At the GW (G₀W₀@PBE) level, Al2LaYO6 in R32 (1 + 1 superlattice) shows a theoretical band gap E_g of 6.91 eV.
At the MACE-MPA-0 (machine-learned potential) level, ZrNbCN in P4/nmm (2 + 2 superlattice) shows a B_0 of 289 GPa.
At the PET-OMat-S (machine-learned potential) level, Mg3SSe2 in I-4m2 shows a Voigt–Reuss–Hill shear modulus of 16.45 GPa, a Young's modulus (Voigt–Reuss–Hill average) of 44.29 GPa, a C11 of 75.21 GPa, a C12 of 27.63 GPa, a C13 of 41.40 GPa and a C33 of 60.26 GPa.
According to GGA-PBE, AsIn3NP in P3m1 has a ΔH_f of 0.04 eV atom⁻¹.